First-principles data

[DFT (PBEsol)] CaZnPtGe2 (space group I-4m2, No. 119), (100) surface plane, 6.2 Å film: work function φ = 4.0 eV
[r2SCAN meta-GGA] TiTa4Mo5 (space group P4/mmm), (110) surface, 9.0 Å film: work function φ = 4.7 eV
[DFT (PBEsol)] Pt2B (space group P63/mmc, No. 194), (10-11) surface plane, 9.8 Å film: work function φ = 5.2 eV
[DFT (PBEsol)] ZrTi3Nb3 (space group P21/m, No. 11), (001) surface plane, 14.6 Å film: work function φ = 3.4 eV
[r2SCAN meta-GGA] LaPdBi2 (space group P4/nmm, No. 129), (100) surface plane, 9.3 Å film: work function φ = 3.7 eV
[DFT (PBEsol)] Pd5Ag4 (space group I4/mmm, No. 139), (100) surface plane, 8.4 Å film: work function φ = 4.7 eV
[HSE12s] Au2PdSn (space group I-4m2), (100) surface, 8.2 Å film: work function φ = 4.7 eV
[HSE06 hybrid DFT] Mn2Zr2CGe2 (space group I4/mmm, No. 139), (100) surface plane, 3.8 Å film: work function φ = 3.7 eV
[HSE06 hybrid DFT] Ti4C2AsP (space group P-6m2, No. 187), (11-20) surface plane, 4.7 Å film: work function φ = 4.0 eV
[r2SCAN meta-GGA] Zr4FeAg, (110)-oriented slab, about 9 Å thick, with Ta for the outermost Zr: work function φ = 3.7 eV
[DFT (PBEsol)] Pt2NiAl4 (space group R-3m), (10-10) surface, 6.0 Å film: work function φ = 4.3 eV
[DFT (PBEsol)] MgZnGa (space group P-6m2, No. 187), (11-20) surface plane, 10.8 Å film (remark: doubtful): work function φ = 4.2 eV
[HSE06 hybrid DFT] PtPdTe2Se2 (space group Pc, No. 7), (010) surface plane, 13.0 Å film (remark: doubtful): work function φ = 4.5 eV
[HSE06 hybrid DFT] La5YSb6 (space group C2/m, No. 12), (010) surface plane, 20.4 Å film: work function φ = 3.6 eV
[DFT (PBEsol)] Zr2O (space group P42/mnm, No. 136), (001) surface plane, 6.5 Å film: work function φ = 3.3 eV
[HISS] Ag5Cu (space group P4/mmm, No. 123), (110) surface plane, 6.0 Å film: work function φ = 4.2 eV
[DFT (PBEsol)] VRu3Si2 (space group P4/mmm), (110) surface, 8.2 Å film: work function φ = 4.8 eV
[HISS] NiAuIn2 (space group P-3m1, No. 164), (11-20) surface plane, 4.2 Å film: work function φ = 4.3 eV
[r2SCAN meta-GGA] CaPdBi (space group Pnma, No. 62), (100) surface plane, 3.7 Å film: work function φ = 3.4 eV
[HSE06 hybrid DFT] La5Ag4Cu (space group P4/mmm, No. 123), (101) surface plane, 14.5 Å film: work function φ = 3.1 eV
[HISS] CoNiSi (space group Pnma, No. 62), (001) surface plane, 3.5 Å film (remark: doubtful): work function φ = 4.0 eV
[HISS] Sc2GaSn3 (space group I41/amd, No. 141), (001) surface plane, 7.5 Å film: work function φ = 4.4 eV
[r2SCAN+SOC] LaYBC2 (space group I4mm, No. 107), (100) surface plane, 11.2 Å film (remark: doubtful: the cells may differ in a second way, such as a distortion that only some of them made, so their differences needn't come from the stated change): work function φ = 3.6 eV
[HSE06 hybrid DFT] Ba3LaO4 (space group C2/m, No. 12), (010) surface plane, 5.7 Å film: work function φ = 2.3 eV
[r2SCAN+rVV10] TaRu2In (space group P4/mmm, No. 123), (110) surface plane, 9.0 Å film: work function φ = 4.7 eV
[DFT (PBEsol)] NbW, (010)-oriented slab, about 11 Å thick ({100} on the underlying cubic axes), with Re for the outermost W: work function φ = 4.1 eV
[r2SCAN meta-GGA] La3PtTe2 (space group I4/mmm, No. 139), (100) surface plane, 6.7 Å film: work function φ = 2.9 eV
[HISS] UB12 (space group Fm-3m, No. 225), (001) surface plane, 7.4 Å film: work function φ = 5.4 eV; vs experiment: UB12 (Fm-3m): work function = 2.96 eV (298 K)
[r2SCAN meta-GGA] Ta7Se12 (space group C2/m), sheet, 1 layer: work function φ = 5.5 eV
[DFT-LDA] Au2SbF8 (space group C2/m, No. 12), 2D sheet, 2 layers (remark: doubtful): work function φ = 8.4 eV
[BEEF-vdW] RuIrCo3 (space group Imm2, No. 44), (010) surface plane, 3.5 Å film: work function φ = 5.0 eV
[optPBE-vdW] WTiO4, (110)-oriented slab, about 7 Å thick ({100} on the underlying tetragonal axes): work function φ = 5.0 eV